DFT results

bare monoclinic HfO2(-111), C atom (bonded to N and 2 C; one of 2 alike) of intact adsorbed benzotriazole, coverage 0.76 per nm²
functional: PBEsol ΔSCF on r²SCAN+rVV10 geometries
remark: its lab check passed, but had no case like this; at best metastable, as a reacted form is lower
binding energy E_b of the carbon 1s level with respect to the vacuum level of the surface without adsorbates (calibrated to one measured line): 291.98 eV